Simulation summary

When Rb3OsS4 (I4/mmm, no. 139) is calculated with GGA-PBEsol, the volume is 28.2 A^3/atom.